Simulation summary

## BaBiO6Rh(11-20) [P312, no. 149], 8.1 Å thick layer
DFT-HSE06 results
ionisation energy: 6.48 eV

## Hf4NbCN4 [R3m], neutral H interstitial, 30-atom cell, from the pure elements
r²SCAN+SOC results
remark: doubtful: it includes the strain energy of another functional's geometry
E_form: 1.41 eV

## Co3Fe2(0001) [R-3m, no. 166], 4.0 Å thick layer
DFT-PBEsol results
E_vac − E_F: 4.36 eV

## AlBaFO4Sr2 [I4/mcm, no. 140], Y_Sr defect, on 1 of 8 sublattice sites
DFT-r2SCAN results
total spin moment per cell: 1 μ_B
highest spin moment of any atom: 0.339 μ_B